DFT results

[r²SCAN+rVV10] Q³ α-cristobalite SiO2(101) surface (4.9 SiOH nm⁻²), band of the rock of NH2 bonded to N (mixed with the bend of NH bonded to Mo and N; one mode per cell) at the reacting site after the step O-MoCl4* + N2H4 → O-MoCl3(NHNH2)* + HCl (earlier: MoCl5 binds at O-H and loses Cl as HCl), 1.6 nm² cell (remark: the product may have lower forms): relative weight of the specified vibration in the band = 67 %